Calculated properties

r²SCAN predicts that N substituting for O (site 2 of 4) in Ba3ZrTa2O9 [P4/mmm] (1 in 18) has a substitution energy of 2.53 eV.